Crystal & System & Functional & Remark & Charge state stable throughout the band gap of amorphous HfO2 [e] \\
\hline
V_O with 2 Al replacing 2 adjacent Hf near the a-HfO2/a-SiO2 interface & within non-crystalline HfO2, 1.2 Å from interface no. 1 & r²SCAN & one site in one model; shallow levels aren't counted; includes a wider rearrangement of the stack & 0.00 \\